First-principles data

HfTiN2Br2 (P21/m); r2SCAN+rVV10 (remark: doubtful: it includes the strain energy of another functional's geometry); formation energy per atom: -1.92 eV atom⁻¹
RbKS3 (Cmc21), (100) surface, 11.0 Å film; DFT-PBEsol; specific surface energy: 0.27 J/m2